Simulation summary

Within ωB97X-D3(BJ), the formation of Al(SiClF<sub>2</sub>)(CH<sub>3</sub>)<sub>2</sub> from Al(CH<sub>3</sub>)<sub>2</sub>Cl and SiF<sub>2</sub> via gas-phase insertion is found to have a reaction entropy at 298 K and 1 bar of -155.9 J/(mol K) and a zero-point contribution to the reaction enthalpy of 6.4 kJ/mol.
Interstitial Ge in anatase TiO2 (I41/amd) (in the lowest form on its migration path) was studied in r2SCAN meta-GGA (remark: not checked against measurements), where its lowest principal value of the elastic dipole (positive if it expands the crystal) (charge +4, Fermi level at the valence band top) equals 17.2 eV, its middle principal value of the elastic dipole (positive if it expands the crystal) (charge +4, Fermi level at the valence band top) equals 22.9 eV and its highest principal value of the elastic dipole (positive if it expands the crystal) (charge +4, Fermi level at the valence band top) equals 26.3 eV.